## BaPd2PAs in Cm
PET-OMAD-S (machine-learned potential) results
cell volume per atom: 21 Å3/atom